First-principles data

Formula & System & Functional & Remark & Maximum coverage before sites run out or added molecules gain over 0.5 eV less than the first [molecules per nm²] \\
\hline
a-SiO$_{2}$ with an OH site density of 4.1 sites/nm² & inhibitor layer of hexafluoroacetylacetone (enol) (bound by Hhfac + OH* → C5HO2F6* + H2O), 1.45 nm² supercell & optB88-vdW//r²SCAN+rVV10 & r2SCAN+rVV10 missed its lab check on layers' densities and losses; one patch of a glass that a learned potential made; the full layer is unfavourable at 200 °C and 100 Pa; the slab has a lower form; this layer may not form & 2.8 \\